crystal & symmetry & system & method & electron affinity (EA) [eV] & measured \\
\hline
rhombohedral Al$_2$PAs (11$\bar{2}$0) & R3m, No. 160 & film thickness 3.9 Å & RPBE & 3.61 & - \\
trigonal Al$_2$PSb (11$\bar{2}$0) & P3m1, No. 156 & film thickness 4.1 Å & HSE06@PBE & 3.52 & - \\
monoclinic ZnCdCl$_4$ & C2/m, No. 12 & isolated sheet, 1L & PBE+D3(BJ) & 3.74 & - \\
monoclinic HfLi$_2$O$_3$ (010) & C2/c, No. 15 & film thickness 4.5 Å & rSCAN & 2.45 & - \\
rhombohedral Sr$_2$N (11$\bar{2}$0) & R$\bar{3}$m, No. 166 & film thickness 7.6 Å & LDA & 2.25 & - \\
YN & - & (001) surface slab, with a thickness of about 12 Å & GGA-PBE & 3.01 & - \\
monoclinic SiO$_2$ (010) & Cc, No. 9 & film thickness 13.1 Å & GGA-PBEsol & 4.93 & SiO2 (phase not stated): electron affinity 0.9 eV \\
trigonal Mg$_2$CaSb$_2$ (10$\bar{1}$1) & P$\bar{3}$m1, No. 164 & film thickness 14.2 Å & PBE+D3 & 3.97 & - \\
monoclinic ZrHfO$_4$ (001) & P2$_1$/c, No. 14 & film thickness 8.0 Å & HSE03 & 2.64 & - \\
Zn2HfSnO6 & P21/c & (010) surface, 10.7 Å film & GGA-PBEsol & 4.57 & - \\
monoclinic HfO$_2$ (010) & - & film thickness 7.8 Å & GGA-PBE & 1.91 & HfO2 (phase not stated): electron affinity 2.7 eV \\
4H-SnS$_2$ & - & isolated sheet, 2-layer stack & GGA-PBE & 5.58 & SnS2 (P-3m1): electron affinity 4.16 eV (single crystal, 300 K, slight surface contamination, possible band bending, XPS and IPES) \\